## gaseous RuH(PF3)4, name: hydridotetrakis(trifluorophosphine)ruthenium
ωB97X-D3(BJ) results
largest angle subtended at Ru by two P atoms: 154 deg